Calculated properties

Task: estimate the r2SCAN+rVV10 result for P4/mmm NbRu(111) on P31c Si3N4(10-10).
Answer: shortest distance across the interface 1.97 Å and potential step due to the interface dipole -0.837 eV

Task: estimate the r2SCAN+rVV10 result for a monoclinic molybdenum dioxide (100)/magnesium silicide (110) stack.
Answer: shortest distance across the interface 1.73 Å and potential step due to the interface dipole 0.568 eV

Q: What does r2SCAN+rVV10 give for a Nb3Se4 (10-10)/calcium fluoride (111) stack?
A: The shortest distance across the interface is 2.15 Å and the potential step due to the interface dipole is 0.807 eV.

Task: estimate the r2SCAN+rVV10 result for a nickel (100)/aluminum phosphide (100) stack.
Answer: shortest distance across the interface 2.15 Å and potential step due to the interface dipole -1.34 eV

Q: What does r2SCAN+rVV10 give for a CoPt (001)/tungsten trioxide (001) stack?
A: The shortest distance across the interface is 2.03 Å and the potential step due to the interface dipole is -1.42 eV.

Task: estimate the r2SCAN+rVV10 result for P21/m MoTe2(001) on Cmc21 Si2N2O(110).
Answer: shortest distance across the interface 2.80 Å and potential step due to the interface dipole -0.992 eV

Task: estimate the r2SCAN+rVV10 result for P63/mmc Mg(0001) on I4/mmm La2O2Te(103).
Answer: shortest distance across the interface 2.05 Å and potential step due to the interface dipole 1.08 eV

Task: estimate the r2SCAN+rVV10 result for a zirconium monosilicide (111)/yttrium fluoride (010) stack.
Answer: shortest distance across the interface 2.20 Å and potential step due to the interface dipole 0.546 eV

Task: estimate the r2SCAN+rVV10 result for a tantalum disulfide (0001)/tungsten disulfide (0001) stack.
Answer: shortest distance across the interface 3.48 Å and potential step due to the interface dipole 0.694 eV

Task: estimate the r2SCAN+rVV10 result for Fm-3m Cu(100) on P-43m Cu3TaS4(100).
Answer: shortest distance across the interface 2.23 Å and potential step due to the interface dipole -0.216 eV

Q: What does r2SCAN+rVV10 give for a titanium trialuminide (001)/copper gallium oxide (01-12) stack?
A: The shortest distance across the interface is 1.81 Å and the potential step due to the interface dipole is -0.251 eV.

Task: estimate the r2SCAN+rVV10 result for a zirconium silicon selenide (001)/tetragonal zirconia (001) stack.
Answer: shortest distance across the interface 2.37 Å and potential step due to the interface dipole 0.400 eV

Q: What does r2SCAN+rVV10 give for Fm-3m ZrN(100) on Pbam Ca2SnO4(101)?
A: The shortest distance across the interface is 1.89 Å and the potential step due to the interface dipole is -0.540 eV.

Task: estimate the r2SCAN+rVV10 result for a Ti5Te4 (100)/dicalcium silicate (010) stack.
Answer: shortest distance across the interface 2.01 Å and potential step due to the interface dipole 1.57 eV

Q: What does r2SCAN+rVV10 give for a cubic zinc sulfide (100)/silica (100) [I-42d] stack, lattice match 3?
A: The shortest distance across the interface is 1.81 Å.

Task: estimate the r2SCAN+rVV10 result for an aluminum (111)/neodymium aluminate (10-11) stack.
Answer: shortest distance across the interface 1.80 Å and potential step due to the interface dipole 1.21 eV